DFT results

In-Zn-O in the amorphous phase (In:Zn at. ratio 1:3), Zn atom (bonded to 5 O; 3.95 Å from the defect) at an O vacancy (charge +2; the missing O was bonded to 1 In and 3 Zn; nearest metals Zn at 1.9 Å, In at 2.6 Å, Zn at 2.7 Å, Zn at 2.7 Å and Zn at 3.1 Å) / LAK on r2SCAN geometries (remark: such values missed their lab check; a learned potential made the glass; the sign means little, as η is near 1) / electric quadrupole interaction constant C_Q(⁶⁷Zn) 18.7 MHz
magnesia (MgO), nickel–vacancy defect pair (Ni$_{Mg}$–V$_{Mg}$), in the lowest-lying minimum on its diffusion path / r2SCAN (remark: a rival form or path lies close; the supercell may bias an open shell's anisotropy; not checked against measurements) / lowest eigenvalue of the elastic dipole tensor in charge state -2, with the Fermi level at the VBM (positive for lattice expansion) 3.2 eV / middle eigenvalue of the elastic dipole tensor, charge state -2, E$_F$ at the valence band maximum (positive for lattice expansion) 3.9 eV / largest eigenvalue of the defect force-dipole tensor at charge -2, with the Fermi level at the valence band edge (positive when the defect expands the lattice) 3.9 eV
non-crystalline Ta$_2$O$_5$ with 4.7 surface OH groups per square nanometer, reaction O-[C5H13O2Si]* + Hf(NMe2)4 → O-Hf(NMe2)3* + [C5H13O2Si]NMe2 (Hf(NMe2)4 = tetrakis(dimethylamido)hafnium) at a full inhibitor layer of trimethoxy(propyl)silane (bound by Si(nPr)(OMe)3 + H* → SiC5H13O2* + CH4O; 1.6 per nm²), supercell area 1.27 nm², p$_{gas}$ = 10 Pa / transition-state theory on ωB97M-V//r2SCAN+rVV10 (remark: not checked against measurements; an unconfirmed saddle; one patch of a glass that a learned potential made; other bonds change too; the separated products may be too high; the slab has a lower form; with estimated vibrations) / log10 of the net rate per site in s⁻¹ at 150 °C, ignoring competing reactions -16.4 / log10 of the net rate per site in s⁻¹ at 250 °C, ignoring competing reactions -14.6 / log10 of the net rate per site in s⁻¹ at 350 °C, ignoring competing reactions -13.3
isolated system of one neutral nitrogen atom and one neutral chromium atom, lowest state identified, negative values mean the chromium end is negative / scalar-relativistic r2SCAN / dipole moment at R = 1.4 Å 2.31 D